First-principles data

crystal, symmetry, case, method, remark, result
CdZnS2, P3m1, -, PET-OMat-S+D3(BJ) (machine-learned potential), -, volume per atom 22.2 Å³/atom
InSbNi2O6, R3, -3% biaxial strain in the (0001) plane, PBE+U, -, total magnetic moment per atom 0.00 μB/atom
Zr3Ge3N8, R-3m, -, DFT (LDA), doubtful: it includes the strain energy of another functional's geometry, formation energy per atom -0.91 eV atom⁻¹
Ge5Si3, P3m1, +1.2% biaxial strain in the (0001) plane, Tersoff (force field), -, volume per atom 22.0 Å³/atom
ordered Sn0.1Ge0.9, Imm2, -, DFT (PBE), -, formation energy per atom 0.02 eV atom⁻¹
ordered Si0.5Ge0.25Sn0.25, P-6m2, +1.2% biaxial strain in the (0001) plane, GFN1-xTB (tight binding), -, volume per atom 25.0 Å³/atom
InAlAsSb, Pmm2, -, DFT (PBE), -, formation energy per atom -0.22 eV atom⁻¹
NiSe (nickel(II) selenide), P63mc, -, SevenNet-l3i5 (machine-learned potential), doubtful: it includes the strain energy of another functional's geometry, relative total energy (R3m phase taken as zero) -10.98 meV/atom